Q: What does r2SCAN meta-GGA give for SrNi3 (space group R-3m, rhombohedral)?
A: The bulk modulus is 84 GPa.

Q: What does PET-OMAD-S (machine-learned potential) give for MgBe3Se3Te (space group Pmm2, orthorhombic)?
A: The bulk modulus is 63 GPa.